First-principles data

| Crystal | Symmetry | Functional | Result |
|---|---|---|---|
| ZnEuSi | P63/mmc | DFT (r2SCAN) | saturation magnetic polarisation Js 1.24 T; P(EF) 93 % |
| Ga4Rh3Mn | P4/mmm | DFT (r2SCAN) | saturation magnetic polarisation Js 0.29 T; P(EF) 1 % |
| Ca3Ti2Si4O14 | C2/c | r2SCAN+U | saturation magnetic polarisation Js 0.085 T |
| Pt2Pd6Ni | C2/m | DFT (r2SCAN) | saturation magnetic polarisation Js 0.30 T; P(EF) -39 % |
| CrMn2O6 | P-31m | r2SCAN+U | saturation magnetic polarisation Js 0.28 T; P(EF) 100 % |
| TlAg3F7 | Cm | DFT (r2SCAN) | saturation magnetic polarisation Js 0.071 T; P(EF) -100 % |
| Cu3K4Cl10 | I4/mmm | DFT (r2SCAN) | saturation magnetic polarisation Js 0.026 T; P(EF) -22 % |
| U3AcCs4Se8 | R-3m | r2SCAN+rVV10 | saturation magnetic polarisation Js 0.19 T |